First-principles data

formula & symmetry & method & E$_f$ [eV/atom] \\
\hline
KTcTlH9 & R3 & r²SCAN & -0.1 \\
NaAlSi & P4/nmm & GGA-PBE & -0.1 \\